formula, case, method, remark, "max. F depth relative to the highest host atom (positive below, negative above) [Å]", projectile–N distance of closest approach [Å], projectile–Ti distance of closest approach [Å], max. recoil KE of any Ti slab atom [eV], max. recoil KE of any N slab atom [eV]
(100) face of TiN with no adsorbed species, "one impact of a neutral 25 eV F atom, incident along the normal, aimed at a point 0.1 Å from the highest Ti atom, on a line that passes 0.10 Å from Ti 0.2 Å below the top and 0.10 Å from N 2.2 Å below the top, slab at 0 K", r2SCAN molecular dynamics, "one trajectory, not a mean", -0.89, 2.24, 1.10, 17.32, 3.18